We ran rev-vdW-DF2 on gaseous Pt(C11H21N2)(allyl) (C11H21N2 has SMILES CC(=CC(C)=NC(C)C)[N-]C(C)C) (of the crystal in space group P21/c, Z = 4 (primitive cell), hypothetical packing adopted from the Pd analogue) and found that its dipole moment is 0.95 D, its mean Pt-N bond length is 2.084 Å and its mean Pt-C bond length is 2.143 Å. When gaseous In(CH3S)F2 is calculated with ωB97X-D3(BJ), the dipole moment is 3.50 D. We ran ωB97X-D3(BJ) on gaseous W(NH2)4F2 and found that its dipole moment is 2.10 D. When gaseous MoH2(CH3O)(EtCp) is calculated with ωB97X-D3(BJ), the dipole moment is 1.22 D. We ran ωB97X-D3(BJ) on gaseous Ta(PH2)I4 and found that its dipole moment is 0.74 D. We ran ωB97M-V without VV10//ωB97X-D3(BJ) on gaseous LaH(iPr)2 (name: hydridodiisopropyllanthanum) and found that its dipole moment is 3.21 D. When gaseous Fe(iPr-amd)2 (name: bis(N,N'-diisopropylacetamidinato)iron) is calculated with ωB97M-V without VV10//ωB97X-D3(BJ), the dipole moment is 0.06 D. We ran ωB97M-V without VV10//ωB97X-D3(BJ) on gaseous Y(NH2)(NMe2)2 (name: amidobis(dimethylamido)yttrium) and found that its dipole moment is 0.06 D. We ran ωB97X-D3(BJ) on gaseous CH3SH and found that its dipole moment is 1.59 D. We ran ωB97M-V without VV10//ωB97X-D3(BJ) on gaseous MgCp(vinyl) (name: (cyclopentadienyl)(vinyl)magnesium) and found that its dipole moment is 1.13 D. We ran ωB97M-V without VV10//ωB97X-D3(BJ) on gaseous SePh2 (name: diphenylselenium) and found that its dipole moment is 1.45 D. When gaseous IrH(acac)(PH2)(CO) (acac: acetylacetonate) is calculated with ωB97X-D3(BJ), the dipole moment is 4.27 D. We ran ωB97X-D3(BJ) on gaseous RhHCpBr and found that its dipole moment is 6.14 D. We ran ωB97M-V without VV10//ωB97X-D3(BJ) on gaseous SbMe2(NEt2) (name: (diethylamido)dimethylantimony) and found that its dipole moment is 0.60 D. When gaseous W(NH2)4Cl is calculated with ωB97X-D3(BJ), the dipole moment is 4.81 D. We ran ωB97M-V without VV10//ωB97X-D3(BJ) on gaseous Ti(OMe)3(OSiMe3) (name: trimethoxo(trimethylsiloxo)titanium) and found that its dipole moment is 1.64 D.